Crystal; Space group; Case; Theory; Remark; Result
Sc3HfAl8; Cm; neutral Sc vacancy (next to 12 Al, 1 Hf and 3 Sc), 36-atom cell, from the pure elements; BLYP; doubtful: it includes the strain energy of another functional's geometry; energy of formation 1.94 eV
SnPdTe4; P2/m, No. 10; neutral tellurium vacancy (6-fold site), 24-atom supercell; r²SCAN; -; DOS near E_F (about ±0.4 eV) 0.434 states/eV per atom
La2GeI2; R-3m, No. 166; -; HSE06+D3; -; average electron effective mass 0.40 mₑ
Sc3Au2Ga4; C2/m; (001) surface, 14.6 Å film; rev-vdW-DF2; -; theoretical band gap 0.00 eV
(100) AuBa2 surface; I4/mcm, No. 140; 7.8 Å thin film; PET-MAD-S 1.6 (machine-learned potential); -; surface formation energy 0.35 J/m2
Ga2MgCa; Fm-3m, No. 225; magnesium-site zinc, 1 in every 8 substituted; SOGGA; -; energy of substitution 0.51 eV
Al4SnO7; Pmn2_1, No. 31; tin-site gold, 1 in every 4 substituted; vdW-DF-cx; doubtful: it includes the strain energy of another functional's geometry; energy of substitution 5.02 eV
Cu2MgSiS2TeSe; Cm, No. 8; -; r²SCAN; -; ΔH_f -0.64 eV per atom
(010) Zn4MgSe4Te surface; Imm2, No. 44; 8.2 Å thin film; r²SCAN; -; ionisation energy 5.70 eV
β-TeI; -; neutral tellurium vacancy (3-fold site), iodine-rich, 24 atoms/cell; PBEsol+D3; doubtful: it includes the strain energy of another functional's geometry; energy of formation -0.05 eV
SnPt3S2Se6; -; neutral Se vacancy (site 6 of 6) in a sheet, 36-atom cell, from the pure elements; BEEF-vdW; doubtful: it includes the strain energy of another functional's geometry; energy of formation 1.59 eV
Ga4Pt5Ba2; Fmmm, No. 69; gallium-site silicon, 1 in every 12 substituted; r²SCAN; -; DOS near E_F (about ±0.4 eV) 0.383 states/eV per atom
(100) Al2In3AsSb4 surface; I-4m2, No. 119; 8.9 Å thin film; PET-MAD-S 1.6 (machine-learned potential); -; surface formation energy 0.51 J/m2
(100) SnCu2Te3 surface; Imm2, No. 44; 4.3 Å thin film; HSE; -; theoretical minimum direct energy gap 1.019 eV
(11-20) Hg2U surface; P6/mmm, No. 191; 5.1 Å thin film; MACE-MPA-0 (machine-learned potential); -; surface formation energy 0.63 J/m2
La2Ni2GeSi; P4mm; neutral Ni vacancy, 24-atom cell, from the pure elements; LDA; doubtful: it includes the strain energy of another functional's geometry; energy of formation 1.40 eV
(100) Zn2CdO3 surface; I-4m2, No. 119; 5.0 Å thin film; HSE; -; conduction band minimum below the vacuum level 4.07 eV
AlSiO3; P-31m; (10-10) surface, 16.4 Å film; SevenNet-l3i5 (machine-learned potential); -; surface formation energy 1.23 J/m2
In3Al5PAs7; Cm; Si substituting for Al (site 2 of 5), 1 in 15; HSE; doubtful; theoretical largest eigenvalue gap in the neighborhood of the Fermi level 1.003 eV
In5GaN4As2; Cm; -; r²SCAN; -; "unit cell dimension a 19.54 Å; length of lattice vector b 3.709 Å; unit cell dimension c 6.124 Å"
(111) Pt3Ir surface; Pm-3m, No. 221; 13.5 Å thin film; HSE; doubtful: it includes the strain energy of another functional's geometry; surface formation energy 1.90 J/m2
Al4Ni3Pt; I4/mmm, No. 139; -; GGA-PBEsol; -; minimum optical phonon frequency ω_min at the Γ point (imaginary modes negative) 103.0 cm⁻¹
Co2Ni3Al3; Amm2; -; LDA; -; magnetization M 0.12 Bohr magnetons per atom
In6Ti5; Immm, No. 71; neutral titanium vacancy (site 3 of 3), 33-atom supercell; r2SCAN+D3(BJ)-ATM; -; DOS near E_F (about ±0.4 eV) 0.781 states/eV per atom
SnNi2Sb; -; (010) film, ca. 10 Å thick, in the ordered crystal's own setting, outermost Sn sites occupied by Ge; HISS; doubtful: the k-mesh, or the interpolation on it, may be too coarse; work function φ 4.65 eV
WVS3Se; Imm2; neutral Se-on-W antisite, 24-atom cell, from the pure elements; LDA; doubtful: it includes the strain energy of another functional's geometry; energy of formation 6.18 eV
Ga4Zn5Ca2Sr; C2, No. 5; -; PET-OMat-S (machine-learned potential); -; cell volume per atom 20.2 Å^3/atom
(10-10) wurtzite CdTe surface; -; 11.9 Å thin film; GGA-PBEsol; -; surface formation energy 0.24 J/m2
CoLa4Sb2; Cmmm, No. 65; -; HISS+SOC; -; theoretical band gap 0.00 eV
Ge3SiC4; Pm; -; HSE; -; DOS near E_F (about ±0.4 eV) 0.183 states/eV per atom
Fe11Si5; Pm-3m; Ni substituting for Fe (next to 3 Fe and 5 Si), 1 in 22; HSE; -; "DOS near E_F (about ±0.4 eV) 0.372 states/eV per atom; spin polarization near E_F -32.22 %; net spin magnetic moment per cell 47.95 μB; largest local magnetic moment (spin contribution) 2.966 μB"
zincblende AlAs; -; neutral oxygen interstitial, 32-atom supercell; r²SCAN; -; maximum change in position of a host atom 0.697 Å